| formula | symmetry | system | method | remark | result |
|---|---|---|---|---|---|
| InGaZnO4 | P2/m | Al on Ga's site next to interstitial O, Ga and Zn ordered in rows, charge +1, spin 1/2, about Cs symmetry, nucleus: Ga with 5 O at 1.89 to 2.06 Å, 4.28 Å from the atom with the most spin | PBEsol on HSE06 geometries | the isotropic part lacks core polarization | gallium-69 contact hyperfine constant -3.51 MHz; ⁶⁹Ga anisotropic hyperfine parameter b (A∥ = a + 2b) 0.13 MHz |
| regular-density glassy SiO2 (structure created by bond switching) | - | one Kr atom, at one cell's lowest site, centred 3.6 Å from the nearest atom of the undisturbed glass, closest contact Kr to O 3.61 Å | PBE0-D3(BJ) on r2SCAN+rVV10 geometries | not checked against measurements; the glass is a bond-switching model | ΔE_sol (free gas → dissolved state, negative if exothermic) -0.33 eV |